First-principles data

Calculations on gaseous Rh(CO)⁻ (singlet, anion of: carbonylrhodium) with ωB97M-V//ωB97X-D3(BJ) yield a relative electronic energy of the triplet (singlet = 0) of 0.54 eV.
Calculations on gaseous TeOBr⁻ (singlet, anion of: bromooxotellurium) with PBE0-D3(BJ)//ωB97X-D3(BJ) (remark: a ground state's spin is unsure) yield a relative electronic energy of the triplet (singlet = 0) of 0.00 eV.
Calculations on gaseous Ta(NtBu)H (name: (tert-butylimido)hydridotantalum) with B2GP-PLYP-D3(BJ)//ωB97X-D3(BJ) (remark: a ground state's spin is unsure; lacks the spin-orbit correction) yield a relative electronic energy of the triplet (singlet = 0) of 0.05 eV.
With B2GP-PLYP-D3(BJ)//ωB97X-D3(BJ), we obtain for gaseous Rh(CO)(CNMe)⁺ (singlet, cation of: carbonyl(methyl isocyanide)rhodium) (remark: a ground state's spin is unsure) a relative electronic energy of the triplet (singlet = 0) of 0.10 eV.
With B2GP-PLYP-D3(BJ)//ωB97X-D3(BJ), we obtain for gaseous RhBr3 (name: rhodium tribromide) (remark: a ground state's spin is unsure) a relative electronic energy of the triplet (singlet = 0) of 0.36 eV and an electronic energy of the S = 2 state with respect to the S = 0 state of 0.46 eV.
Calculations on gaseous Mo(NtBu)2Me⁻ (singlet, anion of: bis(tert-butylimido)(methyl)molybdenum) with B2GP-PLYP-D3(BJ)//ωB97X-D3(BJ) (remark: a ground state's spin is unsure) yield a relative electronic energy of the triplet (singlet = 0) of 0.26 eV.
With PBE0-D3(BJ)//ωB97X-D3(BJ), we obtain for gaseous AsClBr⁻ (singlet, anion of: bromochloroarsenic) (remark: a ground state's spin is unsure) a relative electronic energy of the triplet (singlet = 0) of -0.02 eV.
With ωB97M-V//ωB97X-D3(BJ), we obtain for gaseous P(vinyl) (name: vinylphosphorus) a relative electronic energy of the triplet (singlet = 0) of 0.42 eV.
Calculations on gaseous Rh(CNMe)⁻ (singlet, anion of: (methyl isocyanide)rhodium) with B2GP-PLYP-D3(BJ)//ωB97X-D3(BJ) yield a relative electronic energy of the triplet (singlet = 0) of 1.09 eV.
With r2SCAN-D4//ωB97X-D3(BJ), we obtain for gaseous TaCl2(OMe) (name: dichloro(methoxo)tantalum) a relative electronic energy of the triplet (singlet = 0) of 0.08 eV.
Calculations on gaseous IrOF3 (name: trifluorooxoiridium) with B2GP-PLYP-D3(BJ)//ωB97X-D3(BJ) yield a relative electronic energy of the triplet (singlet = 0) of 0.36 eV.
Calculations on gaseous Ta(O)Me (name: methyloxotantalum) with r2SCAN-D4//ωB97X-D3(BJ) yield a relative electronic energy of the triplet (singlet = 0) of 0.06 eV.
Calculations on gaseous IrOBr2⁺ (singlet, cation of: dibromooxoiridium) with PBE0-D3(BJ)//ωB97X-D3(BJ) yield a relative electronic energy of the triplet (singlet = 0) of 0.10 eV.
With r2SCAN-D4//ωB97X-D3(BJ), we obtain for gaseous ZrCl(OH)2⁻ (singlet, anion of: chlorodihydroxozirconium) a relative electronic energy of the triplet (singlet = 0) of 0.36 eV.
Calculations on gaseous Ni(NH3) (name: amminenickel) with PBE0-D3(BJ)//ωB97X-D3(BJ) (remark: a ground state's spin is unsure) yield a relative electronic energy of the triplet (singlet = 0) of 0.08 eV.
Calculations on gaseous Ti(NMe2)2(OH)⁻ (singlet, anion of: bis(dimethylamido)(hydroxo)titanium) with r2SCAN-D4//ωB97X-D3(BJ) (remark: a ground state's spin is unsure) yield a relative electronic energy of the triplet (singlet = 0) of 0.03 eV.
With B2GP-PLYP-D3(BJ)//ωB97X-D3(BJ), we obtain for gaseous HfCl2 (name: hafnium dichloride) (remark: spin-contaminated) a relative electronic energy of the triplet (singlet = 0) of 0.38 eV.
Calculations on gaseous TaF2(NH2) (name: amidodifluorotantalum) with ωB97M-V//ωB97X-D3(BJ) yield a relative electronic energy of the triplet (singlet = 0) of 0.34 eV.
With r2SCAN-D4//ωB97X-D3(BJ), we obtain for gaseous LaCl (name: lanthanum monochloride) (remark: a ground state's spin is unsure) a relative electronic energy of the triplet (singlet = 0) of -0.02 eV.
With r2SCAN-D4//ωB97X-D3(BJ), we obtain for gaseous ZrCl2(NMe2)⁻ (singlet, anion of: dichloro(dimethylamido)zirconium) a relative electronic energy of the triplet (singlet = 0) of 0.05 eV.
Calculations on gaseous YCp (name: (cyclopentadienyl)yttrium) with ωB97M-V//ωB97X-D3(BJ) (remark: a ground state's spin is unsure) yield a relative electronic energy of the triplet (singlet = 0) of 0.51 eV.
Calculations on gaseous LaI2⁻ (singlet, anion of: lanthanum diiodide) with B2GP-PLYP-D3(BJ)//ωB97X-D3(BJ) yield a relative electronic energy of the triplet (singlet = 0) of 0.26 eV.
With PBE0-D3(BJ)//ωB97X-D3(BJ), we obtain for gaseous IrClBr3⁺ (singlet, cation of: tribromochloroiridium) a relative electronic energy of the triplet (singlet = 0) of 0.40 eV.
Calculations on gaseous TaO(NH2) (name: amidooxotantalum) with PBE0-D3(BJ)//ωB97X-D3(BJ) yield a relative electronic energy of the triplet (singlet = 0) of 0.26 eV.